DFT results

- W2FeB2 (P4/mbm): r2SCAN distance between nearest boron atoms 1.83 angstrom, W–B nearest-neighbor distance 2.33 angstrom, Fe–B nearest-neighbor distance 2.34 angstrom